Calculated properties

crystal, symmetry, case, functional, remark, result
BaIrRh₂In₄, R3̄m, -, DFT (LDA), -, computed band gap 0.00 eV
Ca2RhZn3, P63/mmc, -, DFT-r2SCAN, -, energy of formation -0.44 eV per atom
BaCuSbTe3, P21/m, -, DFT-PBEsol, -, mean electron mass 0.19 electron masses
Mg₆ZnIn₂, P6̄2m, "(101̄0) slab, 21.0 Å thick film", DFT-r2SCAN, doubtful, density of states within about 0.2 eV of the Fermi level 0.374 states/eV per atom